free pair of neutral hydrogen and yttrium atoms, pair energy minus the sum of the isolated-atom energies, lowest state found / scalar-relativistic CCSD(T) (remark: not checked against measurements) / interaction energy (0.6 Å apart): 64.89 eV / interaction energy (0.7 Å apart): 39.09 eV / interaction energy (0.8 Å apart): 24.03 eV / interaction energy (0.9 Å apart): 14.86 eV / interaction energy (1 Å apart): 9.006 eV / interaction energy (1.1 Å apart): 5.093 eV
free pair of neutral chromium and zinc atoms, pair energy minus the sum of the isolated-atom energies, lowest state found / scalar-relativistic MP2 (remark: not checked against measurements) / interaction energy (2.2 Å apart): 0.321 eV / interaction energy (2.4 Å apart): -0.068 eV
an isolated pair of neutral Ag and Cd atoms, lowest electronic state found, relative to the separate atoms / scalar-relativistic r2SCAN (remark: not checked against measurements) / interaction energy (1.4 Å apart): 47.15 eV / interaction energy (1.5 Å apart): 30.29 eV / interaction energy (1.6 Å apart): 19.30 eV / interaction energy (1.8 Å apart): 7.443 eV / interaction energy (2 Å apart): 2.436 eV / interaction energy (2.2 Å apart): 0.386 eV
an isolated pair of neutral Ag and Ta atoms, lowest electronic state found, relative to the separate atoms / scalar-relativistic Hartree-Fock (remark: not checked against measurements) / interaction energy (0.4 Å apart): 7713.7 eV / interaction energy (0.45 Å apart): 5328.5 eV / interaction energy (0.5 Å apart): 3757.5 eV / interaction energy (0.6 Å apart): 2019.1 eV / interaction energy (0.7 Å apart): 1154.3 eV / interaction energy (0.8 Å apart): 674.4 eV
an isolated pair of neutral Se and Rb atoms, lowest electronic state found, relative to the separate atoms / scalar-relativistic MP2 (remark: not checked against measurements) / interaction energy (0.8 Å apart): 384.4 eV / interaction energy (0.9 Å apart): 248.0 eV / interaction energy (1 Å apart): 165.4 eV / interaction energy (1.1 Å apart): 111.4 eV / interaction energy (1.2 Å apart): 75.06 eV / interaction energy (1.3 Å apart): 50.62 eV
an isolated pair of neutral In and Os atoms, lowest electronic state found, relative to the separate atoms / scalar-relativistic Hartree-Fock (remark: not checked against measurements; lacks spin-orbit coupling, which matters here) / interaction energy (1.1 Å apart): 187.5 eV / interaction energy (1.2 Å apart): 123.7 eV / interaction energy (1.3 Å apart): 82.49 eV / interaction energy (1.4 Å apart): 55.65 eV / interaction energy (1.5 Å apart): 37.97 eV / interaction energy (1.6 Å apart): 25.27 eV
free pair of neutral cobalt and lead atoms, pair energy minus the sum of the isolated-atom energies, lowest state found / scalar-relativistic MP2 (remark: not checked against measurements; lacks spin-orbit coupling, which matters here; less sure, as one determinant describes the pair poorly) / interaction energy (1.3 Å apart): 50.11 eV / interaction energy (2 Å apart): 0.637 eV / interaction energy (2.2 Å apart): -0.917 eV
free pair of neutral argon and lanthanum atoms, pair energy minus the sum of the isolated-atom energies, lowest state found / scalar-relativistic ωB97M-V (remark: not checked against measurements) / interaction energy (3.25 Å apart): 0.079 eV / interaction energy (3.5 Å apart): 0.046 eV